[r2SCAN+rVV10 + harmonic transition-state theory on rescaled rev-vdW-DF2 geometries and vibrations] inward transport of atomic hydrogen at the NiAl (100) facet terminated by aluminum, H coverage 1.5 atoms/nm², from the most stable subsurface site up to 2.15 Å deep to the most stable site at 2.15–4.3 Å depth, tunneling neglected (remark: not checked against measurements): log10 of the rate coefficient in 1/s at 200 °C = 7.9, log10 of the rate coefficient in 1/s at 300 °C = 8.8, log10 of the rate coefficient in 1/s at 400 °C = 9.5
[rev-vdW-DF2//r2SCAN+rVV10] rearranged form of fluorinated monoclinic HfO2(-111), with F, after adsorbing 4.6 HF per nm², reaction HF(g) → HF(surface, split or whole), 1.31 nm² cell (remark: not checked against measurements; a rebuilt layer, which a real surface needn't reach): mean energy change of the reaction on going from zero to this coverage = -1.14 eV, average ΔE of reaction over the coverage range from 3.1 per nm² to the present coverage = -0.97 eV
[DD-PBE0 on HSE06 geometries] hafnon (hafnium silicate), Cu_Hf center, charge 0, spin 3/2, about Cs symmetry, nucleus: O with 1 Si at 1.63 Å, 1 Cu at 1.98 Å and 1 Hf at 2.27 Å, 1.98 Å from the atom with the most spin (remark: a lower, rearranged state exists; the ground state is unsure): ¹⁷O hyperfine coupling (Axx + Ayy + Azz)/3 = -24.6 MHz, anisotropic part b of the ¹⁷O hyperfine interaction (A∥ = a_iso + 2b) = -6.78 MHz, electric quadrupole interaction constant eQV_zz/h of O-17 = 4.86 MHz, net spin within the atom's Voronoi cell = 0.117 electrons
[r²SCAN] amorphous In-Zn mixed oxide with a molar In-to-Zn ratio of 1:2, In atom (with a share of the trapped electrons; neighbours O at 2.09, 2.11 and 2.13 Å; nearest metal Zn at 2.74 Å; 1.59 Å from the defect) at an O vacancy (charge 0; the missing O was bonded to 2 In and 1 Zn; nearest metals In at 1.6 Å, Zn at 1.6 Å, In at 2.1 Å, Zn at 2.9 Å and Zn at 3.2 Å) (remark: not checked against measurements; a learned potential made the glass; with the core hole its sign may differ): In 1s XPS binding energy shift (initial-state approximation) referenced to the mean of all In sites in the defect-free film = 0.56 eV, change in the atom's initial-state In 1s binding energy on introducing the defect = 0.58 eV
[r²SCAN] amorphous In-Ga mixed oxide with a molar In-to-Ga ratio of 1:5, Ga atom (neighbours O at 1.79, 1.83, 1.84 and 1.86 Å; nearest metal Ga at 2.71 Å; 2.2 Å from the defect) at an O vacancy (charge +2; the missing O was bonded to 1 In and 2 Ga; nearest metals Ga at 2.2 Å, Ga at 2.4 Å, Ga at 2.8 Å, Ga at 2.8 Å and In at 2.9 Å) (remark: such values missed their lab check; a learned potential made the glass): ⁷¹Ga QCC (C_Q) = -12.2 MHz, electric-field-gradient (EFG) asymmetry η = 0.81
[DD-r2SCAN + one-dimensional multiphonon theory with HSE06 coupling] diamond (carbon), Pd_C center, spin-polarized, total moment 3 μB at charge state -1 and 2 μB at charge state -2 (remark: from an extrapolated curve; such values missed their lab check badly, and real capture can be far faster): electron-capture cross section of the -1 charge state at room temperature, direct multiphonon process = 1.5e-19 cm²
[RPBE//rev-vdW-DF2] reaction CuH* + H* → Cu* + H2* on Al/Cu-terminated θ-CuAl2(101) (remark: this method puts whole depositions too far uphill): ΔE_rxn (species adsorbed separately) = 0.15 eV
[r2SCAN+rVV10] Hf0.75Zr0.25O2 (polar orthorhombic Pca2₁) doped with Gd on 12.5% of the cation sublattice and charge-balanced by vacancies on 3.12% of O sites, fully relaxed, one Hf21Zr7Gd4O62 special quasirandom structure (SQS), single-domain, x_1 along the long axis and x_3 along P, with P referenced to fluorite (remark: not checked against measurements): d33 = -1.5 pm/V, d31 = 1.6 pm/V, d32 = -3.0 pm/V, d15 = 3.5 pm/V, d24 = 8.8 pm/V, effective piezoelectric coefficient d33,f of a clamped film along c = -2.05 pm/V
[r²SCAN] O atom in an interstitial position near the boundary between orthorhombic Hf0.5Zr0.5O2(100) and amorphous SiO2, 3.0 Å into the orthorhombic Hf0.5Zr0.5O2 from interface 2, bonded to 1 Hf + 2 Zr at charge +1, bonded to 1 Hf + 2 Zr at charge -2 (remark: one site in one model; a metastable level in HSE06; the defect moves or rebonds away from this site; its depth differs with its charge; the same calculation in HSE06 missed its lab check): CTL (0/-1) relative to the o-Hf0.5Zr0.5O2 VBM = 2.06 eV, CTL (-1/-2) relative to the o-Hf0.5Zr0.5O2 VBM = 1.10 eV
[r2SCAN ΔSCF on r2SCAN+rVV10 geometries] pristine (101) facet of anatase TiO2, surface Ti atom (bonded to 5 O, and to F of the adsorbate; 0.8 Å below the adsorbate-free surface's top heavy atom) beside intact adsorbed CHF3, coverage 0.86 × 10¹⁴ cm⁻² (remark: its lab check passed, but had no case like this; less sure for a transition metal in a compound): Ti 2p3/2 binding energy shift relative to the substrate peak = -0.03 eV, initial-state term of ΔEB(Ti 2p3/2) relative to the substrate line = -0.28 eV, final-state contribution to the Ti 2p3/2 core-level shift relative to the substrate peak = 0.25 eV
[rev-vdW-DF2] 5-layer stack of BN in Ab Bc Ca Ac Ba stacking, stacking notation starts at the bottom, capitals mark anions (remark: not checked against measurements; this method probably binds layers somewhat too strongly): Eb per interface = 21.24 meV/Å²
[r2SCAN molecular dynamics] CH3-saturated Si(111), one CH3 per top Si, one impact of a neutral 50 eV Ar atom, incident along the surface normal, path 1.03 Å from H at 2.3 Å above the top and 1.30 Å from H at 2.3 Å above the top, substrate at 0 K, depths relative to the highest host atom, positive downward (remark: one trajectory, not a mean): kinetic energy carried by the projectile 327.4 fs into the trajectory = 0.66 eV
[r²SCAN] an O vacancy near the interface of amorphous Al2O3 on ZnO(11-20), 2.3 Å into the amorphous Al2O3 from interface 2, at a site bonded to 3 Al (remark: one site in one model; a nearby site is lower; a lower state of another sort isn't counted; not converged with the cell's size; a lower structure may be missing; the same calculation in HSE06 missed its lab check): energy of the +2/+1 transition level relative to the valence-band edge of ZnO = 0.84 eV
[r2SCAN+rVV10] β-phase ZrF4(100) with a single added ZrF4 unit, ligand transfer F* + HBr → Br* + HF, which hands Br to the added Zr atom (originally bonded to 6 F), lateral cell area of 1.54 nm² (remark: this method missed its lab check on barriers): intrinsic activation energy (relative to the adsorbed reactant) = 0.36 eV, transition-state energy relative to the separated reactants = -0.16 eV, activation energy of the reverse reaction, measured from the adsorbed products = 0.19 eV
[ωB97M-V/SMD//B3LYP-D4] first intermediate along the aqueous pathway in which H2O2, its O-O bond kept, cleaves the Ti-O bond of Ti(OH)2F-OTi(OH)3 (TiO2 cluster), 3 further explicit waters, etchant at 1 mol/L, a path on which the metal first binds the new group; at this point: with the bond whole and a new group other than water on the metal: Wiberg bond index of the Ti–O bond to the leaving group = 1.24
[r2SCAN molecular dynamics] pristine Mo(100) after an uptake of 2.5 N atoms nm⁻², recoil ejection of N from the surface, outermost N atom with 5 N-Mo bonds to the surface, recoil along the outward surface normal, 0.79 nm² cell, 0 K (remark: this method missed its lab check on differences between elements' cohesive energies; r2SCAN probably overstates the slab's magnetism; from the kinematics of one elastic head-on hit from behind, so not a sputtering threshold): E_min for He ions to deliver the threshold recoil = 11.2 eV, E_min for Ne ions to deliver the threshold recoil = 8.03 eV, E_min for Ar ions to deliver the threshold recoil = 10.1 eV, E_min for Kr ions to deliver the threshold recoil = 15.8 eV, E_min for Xe ions to deliver the threshold recoil = 22.3 eV, electron energy at which the maximum energy transfer T_max equals the threshold recoil energy = 47.4 keV
[rev-vdW-DF2//r2SCAN+rVV10] Si(001) 2×1 surface with the first layer replaced by Ge, without co-adsorbates, reaction B(C2H5)2* → BC2H5* + H* + C2H4(g) (β-hydride elimination; the group's β H atom goes to a surface Ge atom that is three or more bonds from its site) at the two atoms of one dimer (Ge-B(C2H5)2 and Ge-H), 2.36 nm² slab cell (remark: not checked against measurements): net reaction energy to the desorbed, separated products = 2.29 eV
[ωB97M-V/SMD//B3LYP-D4] the aqueous cleavage of the Ga-O bond of Ga(OH)2(H2O)-OIn(OH)2(H2O) (a cluster model of an oxide of In, Ga, Zn or Sn, such as IGZO or ITO) by H2O2 (keeping its O-O bond), 3 further explicit waters, etchant at 1 mol/L, a path on which the metal first binds the new group (remark: this method missed its lab check; the metal has fewer neighbors than in many solids, so may react far more easily than its film; the metal may hold too few waters; ωB97M-V's barriers on metals are below measured ones; forms with a further bridge, which can be much lower, were left out): largest free energy barrier at 25 °C measured from the reactants or any preceding minimum = 39.1 kJ/mol, log10 k (Eyring, per bond, k in s⁻¹, 25 °C, 1 M etchant) = 5.9
[ωB97X-D3(BJ)] the product complex of the gas-phase protolysis Mo(CH2CHCH2)4 + HI → Mo(CH2CHCH2)3I + CH3CHCH2, singlet: d(Mo–C) for the bond broken by the reaction = 4.26 Å, bond order (Mayer) of the Mo–C bond broken on going from reactants to products = 0.00, d(H–I) for the bond broken by the reaction = 3.27 Å, bond order (Mayer) of the H–I bond broken on going from reactants to products = 0.00, separation of the molybdenum and iodine atoms between which the reaction forms a bond = 2.73 Å, Mo-I Mayer bond order (bond formed by the reaction) = 1.04
[DD-PBE0 on HSE06 geometries] alpha-quartz germanium dioxide, Y_Ge center, charge 0, spin 1/2, about C1 symmetry, nucleus: Ge with 4 O at 1.73 to 1.74 Å, 4.43 Å from the atom with the most spin (remark: a lower, rearranged state exists; the isotropic part lacks core polarization): isotropic ⁷³Ge hyperfine constant = 0.71 MHz, ⁷³Ge axial hyperfine parameter b (defined by A∥ = a + 2b) = -0.01 MHz
[transition-state theory with Eckart tunneling on PBE0-D3(BJ)//ωB97X-D3(BJ)] gas-phase protolysis Ti(N(CH3)2)2Cl2 + CH3OH → Ti(N(CH3)2)(CH3O)Cl2 + HN(CH3)2 (remark: the same calculation in ωB97M-V missed its lab check on rates; overstated, as the saddle lies below the reactants): log₁₀ of the rate coefficient in cm³ molecule⁻¹ s⁻¹ at 100 °C in the high-pressure limit = -14.8, log₁₀ of the rate coefficient in cm³ molecule⁻¹ s⁻¹ at 200 °C in the high-pressure limit = -14.9, log₁₀ of the rate coefficient in cm³ molecule⁻¹ s⁻¹ at 300 °C in the high-pressure limit = -14.9, log₁₀ of the rate coefficient in cm³ molecule⁻¹ s⁻¹ at 400 °C in the high-pressure limit = -14.9
[HSE06-D3(BJ)//r2SCAN+rVV10] bare β-Si3N4(0001), reaction Ti(NMe2)3* → Ti(NMe2)2* + NMe2* (further dissociation; following Ti(NMe2)4 → Ti(NMe2)3* + NMe2*; the grafted Ti is bonded to three N of the surface), periodic cell with a 1.50 nm² cross section (remark: the saddle may be that of another motion): calculated electronic gap of the thin slab model with its surface states in the TS structure = 2.08 eV
[PBE0-D3(BJ)/SMD//B3LYP-D4 with no outer waters] aqueous conversion of [TiO(C9H7NO)(H2O)4]²⁺ (distorted octahedral, singlet, ligand bound by 1 phenolic O, protonated at ring N) to [Ti(C9H7NO)(OH)2(H2O)3]²⁺ (octahedral, singlet, ligand bound by 1 phenolic O, protonated at ring N), balanced by liquid water; ligand, in any protonation state: 8-hydroxyquinolinate (remark: not checked against measurements): ΔG⦵ at 25 °C = -12.2 kJ/mol
[r²SCAN] amorphous In-Ga-Zn oxide (In:Ga:Zn = 1:4:1), O atom (bonded to 1 In and 2 Ga; 3.43 Å from the defect) at an O vacancy with one H 2.6 Å away (charge -1; as H on metal; the missing O was bonded to 1 In and 2 Ga; the metals nearest to the vacant site are Ga at 1.4 Å, In at 1.9 Å, Ga at 2.1 Å, Zn at 3.1 Å and Ga at 3.4 Å) (remark: not checked against measurements; a learned potential made the glass; metals trap two of the electrons, and in HSE06 such forms are almost never as stable as charge +1; without the cell's charged background, about 0.2 eV higher per unit of positive charge; with the core hole its sign may differ): O 1s XPS binding energy shift (initial-state approximation) referenced to the mean of all O sites in the defect-free film = -0.38 eV, change in the atom's initial-state O 1s binding energy on introducing the defect = -0.24 eV